Simulation summary

Ga<sub>2</sub>AsBi (P3m1)
functional: PBE
remark: doubtful
second-order elastic constant C<sub>44</sub>: 21.21 GPa
Poisson's ratio (Voigt–Reuss–Hill average): 0.304
longitudinal sound speed in the polycrystalline material: 3.425 km/s
aggregate shear-wave velocity V<sub>S</sub>: 1.816 km/s
Debye temperature Θ<sub>D</sub> from the average sound velocity: 197.9 K

GeSiO<sub>4</sub> (001) surface (P2<sub>1</sub>), 14.1 Å thick film
functional: PBE
remark: doubtful: it includes the strain energy of another functional's geometry
surface formation energy: 1.49 J/m²